r2SCAN+SOC run on VWGeSi3 (space group P4mm), (110) surface, 6.8 Å film finished: density of electronic states g(E) within roughly 0.2 eV on either side of the Fermi level = 0.778 states/eV per atom
BEEF-vdW run on orthorhombic Ni5Sn (space group Cmmm, No. 65) finished: density of electronic states g(E) within roughly 0.2 eV on either side of the Fermi level = 1.335 states/eV per atom, spin polarization near the Fermi level = -11.12 %, maximum site-projected spin moment = 0.061 μB